Ta₂NbP₃ (R32), (101̄0) facet, film thickness 4.9 Å | PBEsol | density of states within about 0.2 eV of the Fermi level: 0.854 states/eV per atom
Ni₃CuAl₂ (P4/mmm), (1 0 1) facet, film thickness 8.2 Å | LDA | density of states within about 0.2 eV of the Fermi level: 0.538 states/eV per atom
Ta₂VW₃ (P4/mmm), (1 1 0) facet, film thickness 6.7 Å | r2SCAN | density of states within about 0.2 eV of the Fermi level: 0.995 states/eV per atom
RuIrCo3 (Imm2) | vdW-DF-cx | density of states within about 0.2 eV of the Fermi level: 1.426 states/eV per atom | spin polarisation near the Fermi level: 9.57 % | largest spin moment on one atom: 0.658 μB
AuInSb (F-43m), (110) surface, 9.4 Å film | WC (remark: doubtful) | density of states within about 0.2 eV of the Fermi level: 0.521 states/eV per atom
HfZr₂Rh₃, (001) thin film, thickness t ≈ 15 Å (ordered-cell indices), Co substitution at the outermost Rh sites | HSE06 | density of states within about 0.2 eV of the Fermi level: 0.376 states/eV per atom
SrPd₂In (P6₃/mmc), (101̄0) facet, film thickness 11.9 Å | HSE06 | density of states within about 0.2 eV of the Fermi level: 0.385 states/eV per atom
Zr₆GeBi₂ (P6̄2m), (101̄0) facet, film thickness 13.2 Å | HISS | density of states within about 0.2 eV of the Fermi level: 0.567 states/eV per atom
Zr₆Ru₅Pd (Immm), (0 0 1) facet, film thickness 20.7 Å | HSE06 | density of states within about 0.2 eV of the Fermi level: 0.544 states/eV per atom
SrMgPd₂ (R3̄m), (112̄0) facet, film thickness 4.5 Å | N12 | density of states within about 0.2 eV of the Fermi level: 0.574 states/eV per atom
Cu2Ni3Sn2 (Cm), (010) surface, 5.8 Å film | r2SCAN | density of states within about 0.2 eV of the Fermi level: 0.555 states/eV per atom
Mg₄Pt₂Ag (R3̄m) | r2SCAN+SOC | density of states within about 0.2 eV of the Fermi level: 0.322 states/eV per atom
Zr2NbAu (P4/mmm) | PBEsol | density of states within about 0.2 eV of the Fermi level: 0.988 states/eV per atom | mean Fermi velocity: 3.789 10⁵ m/s | shear modulus (Hill average): 42.13 GPa | Young's modulus (Hill average): 114.8 GPa | elastic constant C11: 178.1 GPa | elastic constant C12: 138.2 GPa
MoP₂ (molybdenum diphosphide) (Cmc2₁), (1 0 0) facet, film thickness 9.4 Å | WC | density of states within about 0.2 eV of the Fermi level: 0.645 states/eV per atom
W₂Pt₃Pd (Pmm2), (1 1 0) facet, film thickness 9.0 Å | PBEsol | density of states within about 0.2 eV of the Fermi level: 0.585 states/eV per atom
Sc₃Pd₂Al₃Si (P6̄2m), (101̄0) facet, film thickness 18.4 Å | OFR2 | density of states within about 0.2 eV of the Fermi level: 0.460 states/eV per atom
TiPdAl (P6₃/mmc), (101̄0) facet, film thickness 15.4 Å | r2SCAN+SOC | density of states within about 0.2 eV of the Fermi level: 0.820 states/eV per atom
IrPt₂ (P3̄m1) | MS0 | density of states within about 0.2 eV of the Fermi level: 1.451 states/eV per atom | mean Fermi velocity: 4.062 10⁵ m/s
YCu4P2 (P42/mnm), (001) surface, 9.4 Å film | r2SCAN | density of states within about 0.2 eV of the Fermi level: 0.337 states/eV per atom
BaIn₂Ga (Amm2), (0 1 0) facet, film thickness 10.1 Å | r2SCAN (remark: doubtful) | density of states within about 0.2 eV of the Fermi level: 0.438 states/eV per atom
Mg₂Pt₃Pd₈ (P1̄), (0 1 0) facet, film thickness 11.8 Å | PBEsol | density of states within about 0.2 eV of the Fermi level: 1.286 states/eV per atom
Fe₂CoPt₃ (P2/m), (0 0 1) facet, film thickness 13.0 Å | r2SCAN+rVV10 | density of states within about 0.2 eV of the Fermi level: 0.719 states/eV per atom | spin polarisation near the Fermi level: -59.05 % | largest spin moment on one atom: 3.436 μB
CrCo₃, (0001) thin film, ≈8 Å thick, Co → Fe substitution at the outermost Co sites | PBEsol (remark: doubtful) | density of states within about 0.2 eV of the Fermi level: 0.798 states/eV per atom | spin polarisation near the Fermi level: -48.84 % | largest spin moment on one atom: 2.043 μB
Y₃RuAl₃Sn₂ (P6̄2m), (101̄0) facet, film thickness 6.2 Å | vdW-DF2 | density of states within about 0.2 eV of the Fermi level: 0.940 states/eV per atom
TbPo (Fm-3m) | LDA | density of states within about 0.2 eV of the Fermi level: 6.004 states/eV per atom | mean Fermi velocity: 0.852 10⁵ m/s | spin polarisation near the Fermi level: -83.42 % | largest spin moment on one atom: 6.529 μB
Hf₂PdCu (P4/mmm) | PBEsol | density of states within about 0.2 eV of the Fermi level: 0.891 states/eV per atom | mean Fermi velocity: 3.488 10⁵ m/s | shear modulus (Hill average): 38.71 GPa | Young's modulus (Hill average): 107.2 GPa | elastic constant C11: 190.0 GPa | elastic constant C12: 142.0 GPa
La2O (P4/mmm), (110) surface, 7.7 Å film | BLYP (remark: doubtful) | density of states within about 0.2 eV of the Fermi level: 0.820 states/eV per atom
MoNi2, (001) film, about 11 Å thick, with Si for the outermost Ni | LDA | density of states within about 0.2 eV of the Fermi level: 0.673 states/eV per atom
NbNi8, (100) film, about 11 Å thick ({110} on the underlying cubic axes) | HSEsol | density of states within about 0.2 eV of the Fermi level: 0.239 states/eV per atom | spin polarisation near the Fermi level: 17.41 % | largest spin moment on one atom: 0.938 μB
VCr (Fd3̄m) | PBEsol | density of states within about 0.2 eV of the Fermi level: 0.917 states/eV per atom | mean Fermi velocity: 4.655 10⁵ m/s
YGaGe (P3m1), (11-20) surface, 8.2 Å film | HISS | density of states within about 0.2 eV of the Fermi level: 0.339 states/eV per atom
Zr₂ZnIn, (100) thin film, ~11 Å thick ({110} of the parent tetragonal lattice), outermost In replaced by Sn | vdW-DF-cx | density of states within about 0.2 eV of the Fermi level: 0.896 states/eV per atom